Computed values

Within GGA-PBEsol, Ga3PNSb (P3m1) is found to have a formation energy of -0.02 eV/atom.

Within rVV10, La2SnI2 (R-3m) is found to have a formation energy of -1.41 eV/atom.

ordered ReAl0.5Ga0.5Si (I-4m2) was studied in LDA (remark: doubtful: it includes the strain energy of another functional's geometry), where its formation energy equals -0.43 eV/atom.

FeI3 (R-3) was studied in vdW-DF-cx, where its formation energy equals -0.56 eV/atom.